Cu2HgSSnTe3 (Cm, #8) by r²SCAN+rVV10 -> B/G 2.70, longitudinal wave speed cL 3.58 km s⁻¹, S-wave velocity VS 1.78 km s⁻¹, Debye-averaged speed of sound 2.00 km s⁻¹, Debye temperature TD 198 K, theoretical minimum κL 0.44 W m⁻¹ K⁻¹
La3Co2Ga3 (C2/m) by r²SCAN -> elastic constant C44 40.6 GPa, elastic constant C55 11.0 GPa, elastic constant C66 53.6 GPa, elastic constant C15 9.0 GPa, elastic constant C25 -6.1 GPa, elastic constant C35 -5.6 GPa
V-Mn-Ga compound V2Mn3Ga (Cmmm, #65) by r²SCAN -> unscreened plasma energy of the conduction electrons 3.81 eV, smallest eigenvalue of the unscreened plasma frequency tensor 3.67 eV, energy of the lowest-lying plasmon 15.82 eV, solar-weighted absorptance of an optically thick sample 48 %, T_lum (film thickness 10 nm) 21 %, width of the hyperbolic region 0.00 eV
tantalum tungsten nitride (TaWN) (P4/nmm, #129) by r²SCAN -> volume per atom 12.4 Å^3/atom
PSbZr2 (P63/mmc, #194) by r²SCAN -> modulus of rigidity 72.7 GPa, tensile modulus 182 GPa, Poisson coefficient 0.25, crystal density 6.53 g/cm3, incompressibility K 120 GPa, elastic anisotropy (universal index) 0.69
CaYSi4 (Immm) by r²SCAN -> unscreened plasma energy of the conduction electrons 5.60 eV, smallest eigenvalue of the unscreened plasma frequency tensor 3.79 eV, energy of the lowest-lying plasmon 15.05 eV, quasi-static Q_LSPR (−ε1/ε2) at 633 nm 1.0, solar-weighted absorptance of an optically thick sample 33 %, T_lum (film thickness 10 nm) 33 %
C3H10ClNO3 (P212121, #19) by r²SCAN+rVV10 -> first-neighbor distance r(H–O) 0.98 Å, first-neighbor distance r(H–N) 1.03 Å, first-neighbor distance r(C–H) 1.09 Å, first-neighbor distance r(C–O) 1.21 Å, first-neighbor distance r(H–Cl) 2.04 Å
Ba-La-Ni compound BaLaNi2 (Amm2, #38) by r²SCAN (remark: metallic, and in good metals electrons carry most of the heat) -> B/G 1.80, longitudinal wave speed cL 2.56 km s⁻¹, S-wave velocity VS 1.45 km s⁻¹, Debye-averaged speed of sound 1.61 km s⁻¹, Debye temperature TD 159 K, theoretical minimum κL 0.33 W m⁻¹ K⁻¹
tantalum molybdenum sulfide (TaMo4S10) (P1, #1) by r²SCAN+rVV10 -> density of electronic states at εF 0.23 per eV per atom
La-Ag-In compound La3Ag4In4 (Immm, #71) by r²SCAN -> magnetisation μ0M 0.042 T, spin polarization of the density of states at the Fermi level 3 %
Li2Tl2PuSe4 (C2/m) by r²SCAN+rVV10 shifted to the HSE06 gap -> refractive index at 589 nm for light polarized almost perpendicular to the bc plane 2.79, n at 589 nm along the indicatrix axis 3° from the crystallographic c axis 3.00, index of refraction at 589 nm along a principal axis tilted 5° from b 3.21
CaMn3O13P3 (P21/m, #11) by r²SCAN+U -> Mn 3d orbital occupancy per atom 4.9, centre of gravity of the occupied Mn 3d states with respect to the top of the valence band -3.75 eV, P 3p orbital occupancy per atom 1.0, centre of gravity of the occupied P 3p states with respect to the top of the valence band -5.88 eV, O 2p orbital occupancy per atom 5.1, centre of gravity of the occupied O 2p states with respect to the top of the valence band -3.67 eV
Na2InPuBr6 (R3) by r²SCAN+rVV10 shifted to the HSE06 gap -> zero-frequency electronic refractive index 1.83, high-frequency relative permittivity 3.37, n(589 nm) 1.89, long-wavelength refractive-index anisotropy 0.011, Δn at 589 nm 0.011, direct-transition absorption onset at α = 1 × 10⁴ cm⁻¹ 2.89 eV
La3BiTe3 (R-3) by r²SCAN+rVV10 -> first-neighbor distance r(La–Te) 3.20 Å, first-neighbor distance r(La–Bi) 3.32 Å
Yb-Co-Al compound YbCo2Al8 (Pbam, #55) by r²SCAN -> resistivity × MFP, worst axis 108 ×10⁻¹⁶ Ω m²
nickel rhodium selenide (Ni2RhSe2) (P-1, #2) by r²SCAN -> resistivity × MFP, worst axis 23.8 ×10⁻¹⁶ Ω m²